Calculated properties

- α-cristobalite SiO2(101) with a single-silanol density of 4.9 nm⁻², band of the O-H stretch of hydrogen-bonded OH bonded to Si (one mode per cell) at the reacting site after the step O-H* + Ir(EtCp)(cod) → O-Ir(cod)* + EtCpH (cod = 1,5-cyclooctadiene), 1.6 nm² cell: r2SCAN+rVV10 (remark: the product may have lower forms) average bond length for the stretching mode 0.977 Å, bond-parallel Cartesian force constant k_∥ between the two bonded atoms 43.2 eV/Å², H-bond length d(H···O) 2.07 Å